Simulation summary

compound, symmetry, case, theory, remark, result
karrooite (MgTi₂O₅), "Cmcm, #63", -1% equibiaxial strain in (100), PBE, doubtful, CBM effective mass 1.75 m_e
Ge₅Si₇, "P3m1, #156", -, Tersoff (force field), -, bulk elastic modulus 88 GPa